compound	symmetry	method	remark	energy of mixing from LiBO2 and NaBO2 in the P21/c structure [meV/atom]
ordered Na₀.₇₅Li₀.₂₅BO₂	P1, triclinic	SevenNet-l3i5 (machine-learned potential)	doubtful: the cell and its end members may not have kept one structure	14.25